Simulation summary

We ran HSE06@PBE on the (001) facet of Pb2P2S7 [C2] (21.8 Å film) and found that its electron affinity χ is 3.5 eV.